First-principles data

At the DFT (PBEsol) level, BaAu3TlIn2 (Pm, monoclinic) shows a bulk modulus B_0 of 67 GPa.